Simulation summary

Cs₂MoO₂S₂ in #15, -3.6% (001) biaxial strain, out-of-plane dimension fixed by vdW-DF -> calculated minimum vertical band gap 2.276 eV
CdMgO₂ in #123 by TM -> calculated minimum vertical band gap 2.093 eV
Ca₆Sn₂O in #225 by HSE06 hybrid DFT -> calculated minimum vertical band gap 0.846 eV
beta-Mg₂Si by r2SCAN0 -> calculated minimum vertical band gap 3.619 eV; vs observed: smallest direct gap 2.27 eV (antifluorite, E0 transition at k = 0, tentative assignment, electroreflectance)
LiSr₂PO in #123, fixed LiSr₂AsO cell by r2SCAN meta-GGA -> calculated minimum vertical band gap 0.501 eV
HgGa4As4S in R3m by r2SCAN+D3(BJ) -> calculated minimum vertical band gap 0.778 eV
Rb₂NaInF₆ in #87, (110) in-plane biaxial strain of +1.2% by DFT (PBEsol) -> calculated minimum vertical band gap 5.406 eV
Mg₆SeTe₅ in #146 by DFT-LDA -> calculated minimum vertical band gap 2.066 eV
Zn₃GaAlS₆ in #160 by HISS -> calculated minimum vertical band gap 0.811 eV, hole effective mass (harmonic mean over directions) 0.497 m_e
Cs₂Cd₃Zr₂S₈ in #2 by MGGAC -> calculated minimum vertical band gap 3.373 eV
GeSiCSn in Cc, at 5 GPa by mTASK -> calculated minimum vertical band gap 0.435 eV
K₂SrPb₂Se₄ in #12 by HSE06 hybrid DFT -> calculated minimum vertical band gap 1.690 eV
B₃As₂Sb in #119, (001) in-plane biaxial strain of -1% by GW (G0W0@PBEsol) -> calculated minimum vertical band gap 1.462 eV
Sc₃GaAlN₅ in #160, +3% strain applied along the [0001] axis by HSEsol -> calculated minimum vertical band gap 3.496 eV
KNa₂SbO₄ in #121, fixed RbNa₂SbO₄ cell by r2SCAN+D3(BJ) -> calculated minimum vertical band gap 3.392 eV
In₃Ga₂P₂Sb₃ in #5, (010) in-plane biaxial strain of +1.6% by HSE06 hybrid DFT -> calculated minimum vertical band gap 0.702 eV
chalcopyrite CuAlSe₂ by ωB97X -> calculated minimum vertical band gap 6.785 eV; vs observed: band gap 2.67 eV (chalcopyrite)
HgZnSe₂ in #156 by HSE06 hybrid DFT -> calculated minimum vertical band gap 0.612 eV
Cs₃LiMoWO₈ in #156 by DFT (PBEsol) -> calculated minimum vertical band gap 4.412 eV
CuPN2 in I-42d, +0.8% uniaxial strain along [001] by TPSS -> calculated minimum vertical band gap 2.135 eV
In₂Al₃As₄Sb in #8 by GW (G0W0@HSE06) -> calculated minimum vertical band gap 1.752 eV
Ga₄BAs₅ in #160 by PBE0 -> calculated minimum vertical band gap 1.302 eV
Rb₂PdF₃Cl in #38, fixed K₂PdF₃Cl cell by mBEEF -> calculated minimum vertical band gap 2.047 eV
CdO in Fm-3m, +2.4% biaxial strain in the (001) plane by HSE06 hybrid DFT (remark: doubtful) -> calculated minimum vertical band gap 2.083 eV; vs observed: CdO (Fm-3m): smallest direct gap 2.26 eV (polycrystal, optical, degenerate n-type, annealed at 900 C, Burstein shifted, photocurrent spectroscopy)